First-principles data

YAu3 (001) surface (Pmmn), t_film = 15.3 Å | HSE | mean density of states in a window of roughly ±0.2 eV centred on EF 0.420 states/eV per atom
Ti2NbPd (110) surface (P4/mmm), t_film = 4.5 Å | SOGGA | WF 4.2 eV
BeCdSi2P4 (Ama2) | r²SCAN+rVV10 | mean density of states in a window of roughly ±0.4 eV centred on EF 0.112 states/eV per atom
Zr5C3Sn2 (P-1), neutral Zr vacancy (site 2 of 3), periodic cell with 30 atoms | r²SCAN | average outward breathing displacement of the defect's nearest neighbours 0.153 Å | largest displacement of a host atom 0.156 Å
Y3AsTe2 (P-3m1), Sc substituting for Y (next to 3 As and 3 Te), 1 in 12 | DFT-LDA (remark: doubtful: it includes the strain energy of another functional's geometry) | energy of substitution 0.5 eV
Hf3Rh4In (R-3m) | AM05 | mean density of states in a window of roughly ±0.4 eV centred on EF 0.710 states/eV per atom
Ti2AlN MAX phase, Pt-for-Al substitution, 12.5% Pt substitution | GGA-PBEsol | mean density of states in a window of roughly ±0.4 eV centred on EF 0.448 states/eV per atom
AuCuSi (F-43m), neutral Au vacancy, periodic cell with 24 atoms | BEEF-vdW (remark: doubtful: the cell's symmetry or starting geometry may have kept it from a lower structure) | mean density of states in a window of roughly ±0.4 eV centred on EF 0.384 states/eV per atom
open-framework Si (Si24) (Cmcm), Ag substituting for Si (site 2 of 3), 1 in 36 | MS0 (remark: doubtful) | net spin magnetic moment per cell 0.334 Bohr magnetons | maximum spin magnetic moment on a single atom 0.036 Bohr magnetons
MgAg2GeSe4 (I-4) | PET-OMat-S (machine-learned potential) | V/N 27 Å³/atom
Ca2Pd3Au (R-3m), neutral H interstitial, periodic cell with 24 atoms | vdW-DF2 | mean density of states in a window of roughly ±0.4 eV centred on EF 0.411 states/eV per atom
Sr2SbBr (R-3m) | GGA-PBEsol | V/N 35 Å³/atom
CoMgIn3 (Pm-3m) | PET-OMat-S (machine-learned potential) | VRH shear modulus G 16.85 GPa | isotropic Young's modulus in the Voigt–Reuss–Hill (VRH) scheme 45.65 GPa | C11 125.4 GPa | C12 15.88 GPa | C44 5.45 GPa | highest phonon frequency at q = 0 for the cell used in the calculation 275.1 cm-1
CsHg2GaSe4 (I222) | r²SCAN+SOC (remark: doubtful) | direction-averaged hole mass mh (harmonic mean) 1.543 m_e
MoMnGaC (P-3m1) | GGA-PBEsol | length of lattice vector a 2.949 Å | unit-cell edge length c 12.67 Å
Ta2TiO6 (P42/mnm), neutral Ta-on-Ti antisite, 36-atom supercell, referenced to the pure elements | r²SCAN+rVV10 | formation energy E_f 2.0 eV
Ba2Mg4Sn3Ge (P-4m2), neutral Sn vacancy (5-fold site), 30-atom cell | HSE | mean density of states in a window of roughly ±0.4 eV centred on EF 0.148 states/eV per atom
Hg3TeSe2 (Pm) | PET-OMat-S+D3(BJ) (machine-learned potential) | ΔHf -0.1 eV atom⁻¹
antiperovskite Yb3SnO (Pm-3m), Bi-for-Sn substitution, 1 out of 8 | BEEF-vdW (remark: doubtful) | mean density of states in a window of roughly ±0.4 eV centred on EF 0.080 states/eV per atom
BaAgCuS2 (Cmme) | MACE-MPA-0 (machine-learned potential) | ΔHf -0.9 eV atom⁻¹
Rb2Li2ThO4 (C2/m) | r²SCAN+D3(BJ)-ATM | computed widest DOS gap near the Fermi level EF 4.395 eV | computed energy of the lowest unoccupied state relative to the highest occupied state 4.395 eV
Nb3Se2 (I4/mmm), 2D sheet, 1 ML | r²SCAN+D3(BJ) (remark: doubtful) | WF 4.0 eV
CsMnBiCl6 (P312), (11-20) surface, 3.4 Å film | HSE | maximum spin magnetic moment on a single atom 4.452 Bohr magnetons
Nb3Pd (Pm-3n), neutral Nb vacancy, 32-atom cell | r²SCAN+SOC | mean density of states in a window of roughly ±0.4 eV centred on EF 0.970 states/eV per atom
La4B2O3N2 (Cm) | TPSS (remark: doubtful: it includes the strain energy of another functional's geometry) | ΔHf -2.1 eV atom⁻¹
FeTi2Si2 (100) surface (P4/mbm), t_film = 9.0 Å | r²SCAN (remark: doubtful) | WF 4.0 eV
Ti4Co7Si6 (Im-3m), neutral Si vacancy, 34-atom supercell, referenced to the pure elements | PET-OMat-S (machine-learned potential) | formation energy E_f 3.2 eV
YAu2In, (110)-oriented slab, ≈7 Å thick, Au → Ag substitution at the outermost Au sites | HISS (remark: doubtful) | WF 3.9 eV
CaPtP (P213) | r²SCAN (remark: doubtful: the average over energy may be far from the value at the Fermi level itself, and can even change the other way) | mean density of states in a window of roughly ±0.4 eV centred on EF 0.308 states/eV per atom
LiAgCl2 (P-4m2), neutral Ar interstitial, periodic cell with 32 atoms | DD-PBE0 | computed widest DOS gap near the Fermi level EF 5.523 eV | computed energy of the lowest unoccupied state relative to the highest occupied state 5.523 eV
Li2UBr6 (110) surface (C2/m), t_film = 11.4 Å | r²SCAN+SOC | E_vac − E_VBM 5.9 eV
Mo2Se3Te (C2/m), 2D sheet, N = 2 layers | optB88-vdW | direction-averaged hole mass mh (harmonic mean) 1.065 m_e